With r²SCAN, we obtain for NbCoZn in P-62m an EFG tensor eigenvalue Vzz for Nb of 1.34 ×10²¹ V/m², a (Vxx − Vyy)/Vzz at the Nb site of 0.24, an absolute value of the nuclear quadrupole coupling constant of niobium of 10.4 MHz, a highest-frequency Nb NQR line of 1.72 MHz, an EFG tensor eigenvalue Vzz for Zn of 1.84 ×10²¹ V/m² and a (Vxx − Vyy)/Vzz at the Zn site of 0.67. With r²SCAN, we obtain for GaZrMg in I4/mmm an EFG tensor eigenvalue Vzz for Mg of -0.80 ×10²¹ V/m², a (Vxx − Vyy)/Vzz at the Mg site of 0.90, an absolute value of the nuclear quadrupole coupling constant of magnesium of 3.87 MHz, a highest-frequency Mg NQR line of 1.04 MHz, an EFG tensor eigenvalue Vzz for Zr of 2.46 ×10²¹ V/m² and a (Vxx − Vyy)/Vzz at the Zr site of 0.00. Calculations on CrGaCl2F in P4/mmm with r2SCAN+U yield an EFG tensor eigenvalue Vzz for Ga of 0.39 ×10²¹ V/m², a (Vxx − Vyy)/Vzz at the Ga site of 0.46, an absolute value of the nuclear quadrupole coupling constant of gallium of 1.61 MHz, a highest-frequency Ga NQR line of 0.831 MHz, an EFG tensor eigenvalue Vzz for Cr of 6.09 ×10²¹ V/m² and a (Vxx − Vyy)/Vzz at the Cr site of 0.19. Calculations on Ga2Cu9Ca3 in Immm with r²SCAN yield an EFG tensor eigenvalue Vzz for Ga of 9.76 ×10²¹ V/m², a (Vxx − Vyy)/Vzz at the Ga site of 0.11, an absolute value of the nuclear quadrupole coupling constant of gallium of 40.3 MHz and a highest-frequency Ga NQR line of 20.2 MHz. With r²SCAN, we obtain for Mo2YSi2C in P4/mmm an EFG tensor eigenvalue Vzz for Y of -7.76 ×10²¹ V/m², a (Vxx − Vyy)/Vzz at the Y site of 0.00, an EFG tensor eigenvalue Vzz for Mo of 17.8 ×10²¹ V/m², a (Vxx − Vyy)/Vzz at the Mo site of 0.49, an absolute value of the nuclear quadrupole coupling constant of molybdenum of 9.46 MHz and a highest-frequency Mo NQR line of 2.72 MHz. With r²SCAN, we obtain for TlScC2O6 in C2/c an EFG tensor eigenvalue Vzz for C of 2.83 ×10²¹ V/m² and a (Vxx − Vyy)/Vzz at the C site of 0.09. With r²SCAN, we obtain for CoTa2P in P21/m an EFG tensor eigenvalue Vzz for Co of -3.53 ×10²¹ V/m², a (Vxx − Vyy)/Vzz at the Co site of 0.83, an absolute value of the nuclear quadrupole coupling constant of cobalt of 35.8 MHz, a highest-frequency Co NQR line of 7.11 MHz, an EFG tensor eigenvalue Vzz for P of -0.90 ×10²¹ V/m² and a (Vxx − Vyy)/Vzz at the P site of 0.42. With r²SCAN, we obtain for LiEuAs in Pnma an EFG tensor eigenvalue Vzz for Li of -0.05 ×10²¹ V/m², a (Vxx − Vyy)/Vzz at the Li site of 0.79, an absolute value of the nuclear quadrupole coupling constant of lithium of 0.046 MHz, a highest-frequency Li NQR line of 0.025 MHz, an EFG tensor eigenvalue Vzz for Eu of 6.20 ×10²¹ V/m² and a (Vxx − Vyy)/Vzz at the Eu site of 0.10. With r²SCAN, we obtain for Li3SbS4 in Pmn21 an EFG tensor eigenvalue Vzz for Sb of 0.77 ×10²¹ V/m², a (Vxx − Vyy)/Vzz at the Sb site of 0.15, an absolute value of the nuclear quadrupole coupling constant of antimony of 10.2 MHz and a highest-frequency Sb NQR line of 3.03 MHz. Calculations on Sm3Ru2Ge2 in Pbcm with r²SCAN yield an EFG tensor eigenvalue Vzz for Ru of 15.8 ×10²¹ V/m², a (Vxx − Vyy)/Vzz at the Ru site of 0.47, an absolute value of the nuclear quadrupole coupling constant of ruthenium of 176 MHz and a highest-frequency Ru NQR line of 50.8 MHz. With r²SCAN, we obtain for La2Rh3CuP4 in P-4m2 an EFG tensor eigenvalue Vzz for La of 1.87 ×10²¹ V/m², a (Vxx − Vyy)/Vzz at the La site of 0.41, an absolute value of the nuclear quadrupole coupling constant of lanthanum of 9.30 MHz, a highest-frequency La NQR line of 1.96 MHz, an EFG tensor eigenvalue Vzz for Cu of 0.72 ×10²¹ V/m² and a (Vxx − Vyy)/Vzz at the Cu site of 0.00. With r²SCAN, we obtain for Pt6Rh2Co in Fmmm an EFG tensor eigenvalue Vzz for Co of -4.13 ×10²¹ V/m², a (Vxx − Vyy)/Vzz at the Co site of 0.30, an absolute value of the nuclear quadrupole coupling constant of cobalt of 42.0 MHz, a highest-frequency Co NQR line of 8.91 MHz, an EFG tensor eigenvalue Vzz for Rh of -1.95 ×10²¹ V/m² and a (Vxx − Vyy)/Vzz at the Rh site of 0.35. With r²SCAN, we obtain for Sc5Se4S in I4/m an EFG tensor eigenvalue Vzz for Se of 2.02 ×10²¹ V/m², a (Vxx − Vyy)/Vzz at the Se site of 0.12, an EFG tensor eigenvalue Vzz for S of 2.55 ×10²¹ V/m², a (Vxx − Vyy)/Vzz at the S site of 0.00, an absolute value of the nuclear quadrupole coupling constant of sulfur of 4.28 MHz and a highest-frequency S NQR line of 2.14 MHz. With r²SCAN, we obtain for MnVSi in P-62m an EFG tensor eigenvalue Vzz for V of 1.58 ×10²¹ V/m², a (Vxx − Vyy)/Vzz at the V site of 0.78, an absolute value of the nuclear quadrupole coupling constant of vanadium of 1.99 MHz, a highest-frequency V NQR line of 0.398 MHz, an EFG tensor eigenvalue Vzz for Mn of 1.16 ×10²¹ V/m² and a (Vxx − Vyy)/Vzz at the Mn site of 0.74. Calculations on Y3Ru2Cu in P4/mmm with r²SCAN yield an EFG tensor eigenvalue Vzz for Ru of 2.61 ×10²¹ V/m², a (Vxx − Vyy)/Vzz at the Ru site of 0.00, an absolute value of the nuclear quadrupole coupling constant of ruthenium of 29.0 MHz, a highest-frequency Ru NQR line of 8.71 MHz, an EFG tensor eigenvalue Vzz for Cu of -2.57 ×10²¹ V/m² and a (Vxx − Vyy)/Vzz at the Cu site of 0.00. Calculations on CoCaTeO5 in C2/c with r2SCAN+U yield an EFG tensor eigenvalue Vzz for Ca of 5.57 ×10²¹ V/m², a (Vxx − Vyy)/Vzz at the Ca site of 0.02, an absolute value of the nuclear quadrupole coupling constant of calcium of 5.49 MHz, a highest-frequency Ca NQR line of 1.18 MHz, an EFG tensor eigenvalue Vzz for Co of 4.50 ×10²¹ V/m² and a (Vxx − Vyy)/Vzz at the Co site of 0.44. With r2SCAN+rVV10, we obtain for TaRaCsS4 in P21/m an EFG tensor eigenvalue Vzz for Ta of -9.96 ×10²¹ V/m², a (Vxx − Vyy)/Vzz at the Ta site of 0.47, an absolute value of the nuclear quadrupole coupling constant of tantalum of 763 MHz and a highest-frequency Ta NQR line of 160 MHz. Calculations on La2Ge2Bi in Cmmm with r2SCAN+rVV10 yield an EFG tensor eigenvalue Vzz for La of 4.71 ×10²¹ V/m², a (Vxx − Vyy)/Vzz at the La site of 0.62, an absolute value of the nuclear quadrupole coupling constant of lanthanum of 23.5 MHz, a highest-frequency La NQR line of 4.82 MHz, an EFG tensor eigenvalue Vzz for Ge of -12.4 ×10²¹ V/m² and a (Vxx − Vyy)/Vzz at the Ge site of 0.28. With r²SCAN, we obtain for Ga2In3Mg in C2/m an EFG tensor eigenvalue Vzz for Mg of -0.54 ×10²¹ V/m², a (Vxx − Vyy)/Vzz at the Mg site of 0.96, an absolute value of the nuclear quadrupole coupling constant of magnesium of 2.62 MHz and a highest-frequency Mg NQR line of 0.697 MHz. With r2SCAN+rVV10, we obtain for Bi4Au2Pd in C2/m an EFG tensor eigenvalue Vzz for Pd of -4.73 ×10²¹ V/m², a (Vxx − Vyy)/Vzz at the Pd site of 0.42, an absolute value of the nuclear quadrupole coupling constant of palladium of 75.4 MHz and a highest-frequency Pd NQR line of 21.9 MHz. Calculations on LaPt3Sn in P4mm with r²SCAN yield an EFG tensor eigenvalue Vzz for La of 6.18 ×10²¹ V/m², a (Vxx − Vyy)/Vzz at the La site of 0.00, an absolute value of the nuclear quadrupole coupling constant of lanthanum of 30.8 MHz, a highest-frequency La NQR line of 6.59 MHz, an EFG tensor eigenvalue Vzz for Sn of -13.8 ×10²¹ V/m² and a (Vxx − Vyy)/Vzz at the Sn site of 0.00. Calculations on Ga2Ni5Si in I4/mmm with r²SCAN yield an EFG tensor eigenvalue Vzz for Ga of -4.27 ×10²¹ V/m², a (Vxx − Vyy)/Vzz at the Ga site of 0.00, an absolute value of the nuclear quadrupole coupling constant of gallium of 17.6 MHz, a highest-frequency Ga NQR line of 8.82 MHz, an EFG tensor eigenvalue Vzz for Si of -0.06 ×10²¹ V/m² and a (Vxx − Vyy)/Vzz at the Si site of 0.00. Calculations on MnLa4OS6 in P63mc with r²SCAN yield an EFG tensor eigenvalue Vzz for Mn of 0.79 ×10²¹ V/m², a (Vxx − Vyy)/Vzz at the Mn site of 0.00, an absolute value of the nuclear quadrupole coupling constant of manganese of 6.28 MHz, a highest-frequency Mn NQR line of 1.88 MHz, an EFG tensor eigenvalue Vzz for O of 0.88 ×10²¹ V/m² and a (Vxx − Vyy)/Vzz at the O site of 0.00. Calculations on ThGeI6 in P-31m with r2SCAN+rVV10 yield an EFG tensor eigenvalue Vzz for Th of -7.71 ×10²¹ V/m², a (Vxx − Vyy)/Vzz at the Th site of 0.00, an absolute value of the nuclear quadrupole coupling constant of thorium of 580 MHz, a highest-frequency Th NQR line of 174 MHz, an EFG tensor eigenvalue Vzz for Ge of -2.17 ×10²¹ V/m² and a (Vxx − Vyy)/Vzz at the Ge site of 0.00.